Computed values

Calculations on the (100) surface of Au7Sb (space group Fm-3m) with r2SCAN meta-GGA yield a surface energy per unit area of 0.58 J m-2.

With r2SCAN meta-GGA, we obtain for the ThCr2Si2-type LaCo2Si2(001) surface (space group #139) a surface energy per unit area of 1.42 J m-2.

With r2SCAN meta-GGA, we obtain for the Ti3Si2(310) surface (space group #127) a surface energy per unit area of 2.37 J m-2.

With r²SCAN+rVV10, we obtain for the UFeB4(010) surface (space group #55) a surface energy per unit area of 3.21 J m-2.

With r2SCAN meta-GGA, we obtain for the Ti2Ir6B(331) surface (space group #225) a surface energy per unit area of 2.85 J m-2.

Calculations on the Pt12Si5(112) surface (space group #87) with r2SCAN meta-GGA yield a surface energy per unit area of 1.41 J m-2.

Calculations on the BaCuSiTe3(10-2) surface (space group #7) with r2SCAN meta-GGA yield a surface energy per unit area of 0.33 J m-2.

With r2SCAN meta-GGA, we obtain for the Cu2ZnSiSe3S(010) surface (space group #7) a surface energy per unit area of 0.28 J m-2.

Calculations on the CdAlAsTe(11-20) surface (space group #160) with r²SCAN+rVV10 yield a surface energy per unit area of 0.48 J m-2.

Calculations on the (101) surface of KNaGdNbO5 (space group P4/nmm) with r2SCAN meta-GGA (remark: may be polar) yield a surface energy per unit area of 1.03 J m-2.

With r2SCAN meta-GGA, we obtain for the (110) surface of TiGe (space group P213) a surface energy per unit area of 1.17 J m-2.

With r2SCAN meta-GGA, we obtain for the MnFe3Co4(100) surface (space group #229) a surface energy per unit area of 2.91 J m-2.

With r2SCAN meta-GGA, we obtain for the Ho5Tl4(11-21) surface (space group #193) a surface energy per unit area of 1.11 J m-2.

With r2SCAN meta-GGA, we obtain for the Ti2TcOs(331) surface (space group #225) a surface energy per unit area of 3.10 J m-2.

Calculations on the CaMgZn(011) surface (space group #38) with r2SCAN meta-GGA yield a surface energy per unit area of 0.71 J m-2.

With r²SCAN+rVV10, we obtain for the MnSn2Te4(0001) surface (space group #166) a surface energy per unit area of 0.16 J m-2.

With r2SCAN meta-GGA, we obtain for the (100) surface of AgIn8(PF6)7F6 (space group P1) a surface energy per unit area of 0.08 J m-2.

Calculations on the SrPt2As2(302) surface (space group #14) with r²SCAN+rVV10 yield a surface energy per unit area of 0.90 J m-2.

Calculations on the Ni4FeS4(110) surface (space group #121) with r2SCAN meta-GGA yield a surface energy per unit area of 0.66 J m-2.

Calculations on the (012) surface of NbRhGe (space group Pnma) with r2SCAN meta-GGA yield a surface energy per unit area of 2.20 J m-2.

Calculations on the Sr2HfS4(100) surface (space group #61) with r2SCAN meta-GGA yield a surface energy per unit area of 0.56 J m-2.

Calculations on the (100) surface of SrAuIn (space group Pnma) with r2SCAN meta-GGA yield a surface energy per unit area of 0.82 J m-2.

Calculations on the (102) surface of ThW2Si2C (space group P4/mmm) with r²SCAN+rVV10 yield a surface energy per unit area of 2.30 J m-2.

Calculations on the Sc5Rh2Al4(100) surface (space group #55) with r2SCAN meta-GGA yield a surface energy per unit area of 1.60 J m-2.